DFT results

| Crystal | Space group | Method | Remark | Highest zone-center phonon frequency [cm⁻¹] |
|---|---|---|---|---|
| In4NP2As | R3m | DFT-PBEsol | without LO-TO splitting | 498 |